DFT results

Within DFT (r2SCAN), Cs2AgCuBr6 in I4/mmm, #139 is found to have a formation energy from the elements of -1.22 eV per atom. Within DFT (PBEsol), PtCoNiCuRu4 in I4mm is found to have a crystal density of 12.83 g cm⁻³, a mean NN distance of 2.567 Å, a unit-cell parameter a of 3.706 Å, a c of 29.42 Å, a mean Ni–neighbor distance (12 nearest neighbors) of 2.572 Å and a mean Co–neighbor distance (12 nearest neighbors) of 2.572 Å. Li4TaNbV2S8 in Imm2, #44 was studied in BLYP (remark: doubtful: it includes the strain energy of another functional's geometry), where its formation energy from the elements equals -1.25 eV per atom. A substitutional Li impurity at the S site (Li_S) (site 3 of 3) in TiS3 (titanium trisulfide) in P21/m, #11 (1 in 24) was studied in DFT (PBEsol) (remark: doubtful), where its net magnetic moment of the simulation cell (spin only) equals 0.000 μ_B and its max. atomic spin moment ms equals 0.000 μ_B.